First-principles data

formula & theory & energy of formation [eV/atom] \\
\hline
red bronze Mo3KO9 & GGA-PBEsol & -2.1 \\